DFT results

* monoclinic hafnium(IV) oxide, Mo_Hf, charge 0, spin 1, about C1 symmetry, nucleus: Mo with 7 O at 2.01 to 2.19 Å, part of the defect and with the most spin: DD-PBE0 on HSE06 geometries (remark: not checked against measurements; the sign means little, as η is near 1) ⁹⁵Mo nuclear quadrupole coupling constant -4.09 MHz